Calculated properties

Calculations on Ba6RuNb9O30 (space group Cmm2) with DFT (r2SCAN) yield a density of 5.83 g/cm³, an energy above competing phases of 29 meV/atom and a cohesive energy of 6.52 eV/atom. Calculations on BaPt2O5 (space group C2/m) with DFT (r2SCAN) yield a volume of 14.0 Å³/atom. With DFT (r2SCAN), we obtain for Mo2CoNiPt3 (space group P6_3/mmc) a formation energy of -0.02 eV/atom. Calculations on Sc3Se5 (space group Cmcm) with r2SCAN+rVV10 yield a volume of 24.8 Å³/atom. With DFT (PBEsol), we obtain for Fe2Ti4N3 (space group P4/mmm) a magnetic moment of 0.00 μB/atom. Calculations on BaGe2NbN5 (space group Pna21) with DFT (r2SCAN) yield a volume of 15.4 Å³/atom. With DFT (r2SCAN), we obtain for Ba8In6O17 (space group C2/m) a density of 6.22 g/cm³, an energy above competing phases of 80 meV/atom and a cohesive energy of 4.85 eV/atom. Calculations on CuMgFeO3 (space group P21/c) with r2SCAN+U yield a volume of 10.7 Å³/atom. With r2SCAN+rVV10, we obtain for Mn3AlAs3 (space group C222_1) a density of 4.72 g/cm³, an energy above competing phases of 121 meV/atom and a cohesive energy of 3.68 eV/atom. With r2SCAN+U+rVV10, we obtain for Fe2Si4O11 (space group P-1) a density of 2.86 g/cm³ and an energy above competing phases of 84 meV/atom. With DFT (r2SCAN), we obtain for fcc germanium a formation energy of 0.58 eV/atom. With r2SCAN+U, we obtain for LuNiO2 (space group P2_1/m) a bulk modulus of 135 GPa.